{"formula": "Zr₃Be₂B₄", "sg": "C2/m", "xc": "r2SCAN", "CIE L*": 68, "CIELAB a*": -1, "b* value": -1, "metric chroma C*ab": 1}
{"formula": "CsAmTe₂", "sg": "R3̄m", "xc": "r2SCAN+rVV10", "CIE L*": 51, "CIELAB a*": 7, "b* value": 1, "metric chroma C*ab": 7}
{"formula": "LaNbSn₃", "sg": "P6₃/mmc", "xc": "r2SCAN", "CIE L*": 79, "CIELAB a*": -2, "b* value": -4, "metric chroma C*ab": 4}
{"formula": "Ta2NbS6", "sg": "C2/m", "xc": "r2SCAN+rVV10", "CIE L*": 73, "CIELAB a*": -7, "b* value": 22, "metric chroma C*ab": 23}
{"formula": "Hf₄CuAlN₂", "sg": "P6̄m2", "xc": "r2SCAN", "CIE L*": 73, "CIELAB a*": 4, "b* value": -5, "metric chroma C*ab": 6}
{"formula": "CaNiSi2", "sg": "R-3m", "xc": "r2SCAN", "CIE L*": 67, "CIELAB a*": 0.00, "b* value": 3, "metric chroma C*ab": 3}
{"formula": "Sr₃Ag₂Ga₄", "sg": "C2/m", "xc": "r2SCAN", "CIE L*": 83, "CIELAB a*": -2, "b* value": 13, "metric chroma C*ab": 13}
{"formula": "Mg₈IrAg₂", "sg": "Immm", "xc": "r2SCAN", "CIE L*": 81, "CIELAB a*": -1, "b* value": -6, "metric chroma C*ab": 6}
{"formula": "AgAu₂GeTe₄", "sg": "I4̄2m", "xc": "r2SCAN+rVV10", "CIE L*": 60, "CIELAB a*": -3, "b* value": -8, "metric chroma C*ab": 9}
{"formula": "Hf₅NbN₆", "sg": "C2/m", "xc": "r2SCAN", "CIE L*": 93, "CIELAB a*": -1, "b* value": 5, "metric chroma C*ab": 6}
{"formula": "Cr₅N₆", "sg": "P6₃/mcm", "xc": "r2SCAN", "CIE L*": 75, "CIELAB a*": -1, "b* value": 2, "metric chroma C*ab": 2}
{"formula": "Y₆AuP₂Se₃", "sg": "C2/m", "xc": "r2SCAN", "CIE L*": 55, "CIELAB a*": 8, "b* value": -1, "metric chroma C*ab": 8}
{"formula": "FeNi₂ZnN", "sg": "P4/mmm", "xc": "r2SCAN", "CIE L*": 70, "CIELAB a*": 3, "b* value": 5, "metric chroma C*ab": 6}
{"formula": "Ti₄CoNiP₂", "sg": "Pm", "xc": "r2SCAN", "CIE L*": 76, "CIELAB a*": 0.00, "b* value": 0.00, "metric chroma C*ab": 0.00}
{"formula": "TiPd₂Zn", "sg": "I4/mmm", "xc": "r2SCAN", "CIE L*": 78, "CIELAB a*": -2, "b* value": 6, "metric chroma C*ab": 6}
{"formula": "Mn₅SiC", "sg": "Cmcm", "xc": "r2SCAN", "CIE L*": 77, "CIELAB a*": 0.00, "b* value": 2, "metric chroma C*ab": 2}
{"formula": "NbNiGe", "sg": "Pnma", "xc": "r2SCAN", "CIE L*": 77, "CIELAB a*": -2, "b* value": 3, "metric chroma C*ab": 3}
{"formula": "Sr₄Se₃", "sg": "R3̄m", "xc": "r2SCAN+rVV10", "CIE L*": 48, "CIELAB a*": -12, "b* value": 13, "metric chroma C*ab": 18}
{"formula": "LaIrCuIn5", "sg": "Imm2", "xc": "r2SCAN", "CIE L*": 81, "CIELAB a*": 1, "b* value": 2, "metric chroma C*ab": 2}
{"formula": "Ca₂PtAl₃", "sg": "R3̄m", "xc": "r2SCAN", "CIE L*": 85, "CIELAB a*": 1, "b* value": 5, "metric chroma C*ab": 5}
{"formula": "Y₂IrGa₃", "sg": "P6₃/mmc", "xc": "r2SCAN", "CIE L*": 76, "CIELAB a*": -1, "b* value": 2, "metric chroma C*ab": 2}
{"formula": "WRu₂Pt", "sg": "P4/mmm", "xc": "r2SCAN", "CIE L*": 86, "CIELAB a*": 0.00, "b* value": 2, "metric chroma C*ab": 2}
{"formula": "NaPtF₆", "sg": "R3̄", "xc": "r2SCAN", "CIE L*": 47, "CIELAB a*": -10, "b* value": 0.00, "metric chroma C*ab": 10}
{"formula": "Sr₂AgZn₃Sn₄", "sg": "P4̄m2", "xc": "r2SCAN", "CIE L*": 77, "CIELAB a*": -1, "b* value": -4, "metric chroma C*ab": 5}